First-principles data

reaction IrCl(CO)₃* → Ir(CO)₃* + Cl* on Si-terminated IrSi(011) (axes b < a < c) precovered with 19.1 Ir per nm², cell cross-section 1.57 nm^2; rev-vdW-DF2; Ir-Cl separation at the saddle point for the dissociating bond: 2.90 Å; ν‡ (magnitude of the imaginary frequency, fixed slab): 73 cm⁻¹; transition-state net Bader charge of the adsorbate: -0.81 e; ZPE correction to E_a,fwd: -0.02 eV